crystal	symmetry	case	method	calculated bandgap energy [eV]
Ti3Ru2Fe	P4/mmm, No. 123	at p = 3 GPa	rev-vdW-DF2	0.00
Ca4CoNi3Ga8	Cm, No. 8	lattice fixed to that of Ba4CoNi3Ga8	HSE06	0.00